DFT results

According to r²SCAN+rVV10, non-crystalline SiTaHfZrO<sub>x</sub> (Si:Ta:Hf:Zr = 50:24:21:5) (remark: a learned potential made the glass) has a density of 4.909 g/cm³, a Young's modulus of 71.1 GPa, a mean coordination of the cations of 4.75, a mean bond length of 1.844 Å and a formation energy of -3.12 eV/atom.
According to r²SCAN with HSE06's shift, non-crystalline SiBMgO<sub>x</sub> (Si:B:Mg = 68:22:10) (remark: a learned potential made the glass) has a theoretical Tauc gap of 7.39 eV and a refractive index at 633 nm of 1.494.
According to r²SCAN+rVV10, non-crystalline SiKGePO<sub>x</sub> (Si:K:Ge:P = 58:30:6:6) (remark: a learned potential made the glass) has a density of 2.399 g/cm³, a Young's modulus of 38.1 GPa, a mean coordination of the cations of 4.79, a mean bond length of 2.140 Å and a formation energy of -2.71 eV/atom.
At the r²SCAN with HSE06's shift level, amorphous Zr50Bi30Ti20 oxide (remark: a learned potential made the glass) shows a theoretical Tauc gap of 3.94 eV and a refractive index at 633 nm of 2.273.